Calculated properties

Ga-Zn-O in the amorphous phase (Ga:Zn at. ratio 5:1), Ga atom (neighbours O at 1.82, 1.83 and 1.84 Å; nearest metal Ga at 2.80 Å; 1.68 Å from the defect) at an O vacancy with one H 2.5 Å away (charge 0; as H on metal; the missing O was bonded to 2 Ga and 1 Zn; the metals nearest to the vacant site are Ga at 1.7 Å, Ga at 1.8 Å, Zn at 2.4 Å, Ga at 2.9 Å and Ga at 3.1 Å) | HSE06 on r2SCAN geometries (remark: a learned potential made the glass; this form is never the stable one in HSE06) | spin-up minus spin-down s-electron count in the atomic PAW sphere 0.030 electrons | spin-up minus spin-down p occupancy of the atom's PAW sphere 0.073 electrons | d-orbital spin population in the atom's PAW sphere 0.022 electrons
Ga-Zn-O in the amorphous phase (Ga:Zn at. ratio 2:1), Ga atom (neighbours O at 1.81, 1.82, 1.86 and 1.88 Å; nearest metal Ga at 2.76 Å; 7.75 Å from the defect) at an O vacancy holding one H (charge 0; as H on metal; the missing O was bonded to 2 Ga and 1 Zn; nearest metals Ga at 1.8 Å, Ga at 1.8 Å, Zn at 2.2 Å, Ga at 3.0 Å and Zn at 3.1 Å) | HSE06 on r2SCAN geometries (remark: a learned potential made the glass; this form is never the stable one in HSE06) | spin-up minus spin-down s-electron count in the atomic PAW sphere 0.002 electrons | spin-up minus spin-down p occupancy of the atom's PAW sphere 0.001 electrons | d-orbital spin population in the atom's PAW sphere 0.001 electrons
amorphous In-Ga-Zn oxide (In:Ga:Zn = 4:1:1), In atom (neighbours O at 2.03, 2.09, 2.10, 2.17 and 2.22 Å; nearest metal In at 3.14 Å; 2.25 Å from the defect) at an O vacancy with one H 2.9 Å away (charge 0; as H on metal; the missing O was bonded to 3 In and 1 Zn; the metals nearest to the vacant site are In at 2.1 Å, In at 2.2 Å, Zn at 2.3 Å, In at 2.3 Å and In at 3.6 Å) | HSE06 on r2SCAN geometries (remark: a learned potential made the glass; it may ionize in a larger cell; this form is never the stable one in HSE06) | spin-up minus spin-down s-electron count in the atomic PAW sphere 0.011 electrons | spin-up minus spin-down p occupancy of the atom's PAW sphere 0.009 electrons | d-orbital spin population in the atom's PAW sphere 0.004 electrons
In-Zn-O in the amorphous phase (In:Zn at. ratio 1:1), O atom (neighbours Zn at 2.00 Å (which has 4 O), In at 2.05 Å (3 O), In at 2.18 Å (6 O), In at 2.26 Å (6 O); 3.74 Å from the defect) at an O vacancy holding one H (charge 0; as H on metal; the missing O was bonded to 2 In and 1 Zn; nearest metals Zn at 1.9 Å, In at 2.1 Å, In at 2.9 Å, In at 3.2 Å and In at 3.4 Å) | LAK on r2SCAN geometries (remark: a learned potential made the glass; it may ionize in a larger cell; this form is never the stable one in HSE06) | spin-up minus spin-down s-electron count in the atomic PAW sphere 0.004 electrons | spin-up minus spin-down p occupancy of the atom's PAW sphere 0.045 electrons
Ga-Zn-O in the amorphous phase (Ga:Zn at. ratio 1:2), Ga atom (neighbours O at 1.86, 1.88, 1.89, 2.01 and 2.04 Å; nearest metal Ga at 2.84 Å; 4.55 Å from the defect) at an O vacancy (charge +1; the missing O was bonded to 1 Ga and 2 Zn; nearest metals Ga at 1.6 Å, Zn at 1.9 Å, Zn at 2.1 Å, Ga at 2.9 Å and Zn at 3.4 Å) | LAK on r2SCAN geometries (remark: a learned potential made the glass; this form is never the stable one in HSE06) | spin-up minus spin-down s-electron count in the atomic PAW sphere 0.004 electrons | spin-up minus spin-down p occupancy of the atom's PAW sphere 0.005 electrons | d-orbital spin population in the atom's PAW sphere 0.001 electrons
a-In–Ga–Zn–O with cation ratio In:Ga:Zn = 3:2:1, In atom (neighbours O at 2.07, 2.12, 2.17 and 2.22 Å; H at 1.94 Å; nearest metal In at 3.25 Å; 1.94 Å from the defect) at an O vacancy holding one H (charge 0; as H on metal; the missing O was bonded to 2 In, 1 Ga and 1 Zn; nearest metals Zn at 1.9 Å, Ga at 2.0 Å, In at 2.5 Å, In at 3.0 Å and In at 3.6 Å) | r²SCAN (remark: a learned potential made the glass; it may ionize in a larger cell; this form is never the stable one in HSE06) | spin-up minus spin-down s-electron count in the atomic PAW sphere 0.016 electrons | spin-up minus spin-down p occupancy of the atom's PAW sphere 0.015 electrons | d-orbital spin population in the atom's PAW sphere 0.004 electrons
a-In–Ga–Zn–O with cation ratio In:Ga:Zn = 2:1:1, In atom (neighbours O at 2.08, 2.18, 2.21, 2.28 and 2.31 Å; H at 2.02 Å; nearest metal Zn at 2.96 Å; 2.02 Å from the defect) at an O vacancy with one H 2.0 Å away (charge 0; as H on metal; the missing O was bonded to 2 In and 2 Zn; the metals nearest to the vacant site are In at 2.1 Å, In at 2.2 Å, Zn at 2.2 Å, Zn at 2.4 Å and Zn at 3.4 Å) | LAK on r2SCAN geometries (remark: a learned potential made the glass; it may ionize in a larger cell; this form is never the stable one in HSE06) | spin-up minus spin-down s-electron count in the atomic PAW sphere 0.008 electrons | spin-up minus spin-down p occupancy of the atom's PAW sphere 0.009 electrons | d-orbital spin population in the atom's PAW sphere 0.002 electrons
Ga-Zn-O in the amorphous phase (Ga:Zn at. ratio 1:1), Ga atom (neighbours O at 1.82, 1.83, 1.83 and 1.98 Å; nearest metal Ga at 3.00 Å; 4.38 Å from the defect) at an O vacancy with one H 3.2 Å away (charge 0; as H on metal; the missing O was bonded to 2 Ga and 1 Zn; the metals nearest to the vacant site are Ga at 1.6 Å, Zn at 1.7 Å, Zn at 2.6 Å, Ga at 3.1 Å and Ga at 3.2 Å) | LAK on r2SCAN geometries (remark: a learned potential made the glass; this form is never the stable one in HSE06) | spin-up minus spin-down s-electron count in the atomic PAW sphere 0.001 electrons | spin-up minus spin-down p occupancy of the atom's PAW sphere 0.002 electrons | d-orbital spin population in the atom's PAW sphere 0.001 electrons
In-Zn-O in the amorphous phase (In:Zn at. ratio 1:5), In atom (neighbours O at 2.13, 2.14, 2.15 and 2.20 Å; nearest metal Zn at 2.98 Å; 2.73 Å from the defect) with the most spin in its sphere at an O vacancy holding one H (charge 0; as H on metal; the missing O was bonded to 1 In and 3 Zn; nearest metals Zn at 1.9 Å, Zn at 2.2 Å, Zn at 2.2 Å, In at 2.7 Å and Zn at 3.1 Å) | r²SCAN (remark: a learned potential made the glass; it may ionize in a larger cell; this form is never the stable one in HSE06) | spin-up minus spin-down s-electron count in the atomic PAW sphere 0.076 electrons | spin-up minus spin-down p occupancy of the atom's PAW sphere 0.058 electrons | d-orbital spin population in the atom's PAW sphere 0.009 electrons
amorphous InGaZnO4 of low density (5.53 g/cm³), In atom (neighbours O at 2.07, 2.07, 2.08 and 2.10 Å; nearest metal Zn at 3.09 Å; 2.3 Å from the defect) at an O vacancy with one H 3.2 Å away (charge 0; as H on metal; the missing O was bonded to 3 In and 1 Ga; the metals nearest to the vacant site are In at 1.9 Å, Zn at 2.1 Å, In at 2.3 Å, Ga at 3.0 Å and Ga at 3.5 Å) | LAK on r2SCAN geometries (remark: a learned potential made the glass; this form is never the stable one in HSE06) | spin-up minus spin-down s-electron count in the atomic PAW sphere 0.013 electrons | spin-up minus spin-down p occupancy of the atom's PAW sphere 0.003 electrons | d-orbital spin population in the atom's PAW sphere 0.002 electrons
amorphous In-Ga-Zn oxide (In:Ga:Zn = 4:2:3), In atom (neighbours O at 2.00, 2.05, 2.07 and 2.08 Å; nearest metal Ga at 3.17 Å; 2.9 Å from the defect) at an O vacancy holding one H (charge 0; as H on metal; the missing O was bonded to 2 In and 1 Zn; nearest metals Zn at 1.9 Å, In at 1.9 Å, In at 2.9 Å, In at 2.9 Å and Ga at 3.2 Å) | r²SCAN (remark: a learned potential made the glass; this form is never the stable one in HSE06) | spin-up minus spin-down s-electron count in the atomic PAW sphere -0.001 electrons | spin-up minus spin-down p occupancy of the atom's PAW sphere -0.001 electrons | d-orbital spin population in the atom's PAW sphere 0.000 electrons
In-Zn-O in the amorphous phase (In:Zn at. ratio 1:2), In atom (neighbours O at 2.05, 2.11, 2.13, 2.22 and 2.24 Å; nearest metal Zn at 3.06 Å; 4.64 Å from the defect) at an O vacancy with one H 2.7 Å away (charge 0; as H on metal; the missing O was bonded to 1 In and 3 Zn; the metals nearest to the vacant site are Zn at 1.8 Å, Zn at 1.9 Å, Zn at 1.9 Å, In at 2.6 Å and In at 2.9 Å) | LAK on r2SCAN geometries (remark: a learned potential made the glass; it may ionize in a larger cell; this form is never the stable one in HSE06) | spin-up minus spin-down s-electron count in the atomic PAW sphere 0.003 electrons | spin-up minus spin-down p occupancy of the atom's PAW sphere 0.000 electrons | d-orbital spin population in the atom's PAW sphere 0.000 electrons